Formula, Space group, Method, Remark, ΔH_mix relative to GaAl₃N₂Sb₂ (Cmm2) and GaAl₃N₂As₂ (Cmm2) [meV/atom]
GaAl3N2SbAs, Cm, PET-OMat-S (machine-learned potential), doubtful: the cell and its end members may not have kept one structure, 21.91